PtGeSe [Pca2$_1$] was studied in HSE06, where its calculated smallest valence-to-conduction band separation at the same k-point equals 1.48 eV.